Computed values

Within r²SCAN, KNa2NpO5 [Immm] is found to have a mean Bader atomic volume of potassium of 20.6 Å3, a mean Bader atomic volume of sodium of 9.1 Å3, a mean Bader atomic volume of neptunium of 13.0 Å3 and a mean Bader atomic volume of oxygen of 17.5 Å3.